Simulation summary

r²SCAN predicts that zirconium atom replacing aluminum at the Σ3 [1-10](111) symmetric tilt grain boundary in RhAl of CsCl type (most favorable segregation site, 1 solute per 0.61 nm²) has a minimum Zr-Rh distance from the solute of 2.61 Å, a minimum Zr-Al distance from the solute of 2.92 Å and a volume of the Voronoi polyhedron around the Zr solute of 14.2 Å³.